First-principles data

Calculations on LiMgInO3 in Imm2 with MVS yield an effective mass of electrons of 0.35 m_0. Calculations on CuNi2Co3 in P4/mmm with PBEsol+SOC yield a D(E) averaged from about 0.2 eV below to about 0.2 eV above EF of 1.147 states/eV per atom, a maximum spin magnetic moment on a single atom of 1.674 Bohr magnetons and a maximum absolute local orbital moment of 0.090 Bohr magnetons.